[ωB97M-V/C-PCM//B3LYP-D4] aqueous cleavage of the Si-O bond of Si(C2H5)(OH)2-OSiH3 (a cluster model of a low-k film or a silane's monolayer) by H3PO4, with 3 extra explicit water molecules and 1 M etchant, via an associative route other than the lowest route identified (remark: this method missed its lab check): Gibbs free energy barrier at 25 °C (largest rise from the reactants or any preceding minimum) = 90.0 kJ mol⁻¹
[r²SCAN] am-InGaZnO4, O atom (bonded to 1 Ga and 3 Zn; 2.98 Å from the defect) at an O vacancy (charge +2; the missing O was bonded to 1 In, 1 Ga and 2 Zn; nearest metals Zn at 1.9 Å, Ga at 2.1 Å, Zn at 2.5 Å, In at 3.0 Å and Ga at 3.1 Å) (remark: such values missed their lab check; a learned potential made the glass): oxygen-17 quadrupolar coupling C_Q = 2.16 MHz, quadrupolar asymmetry = 0.65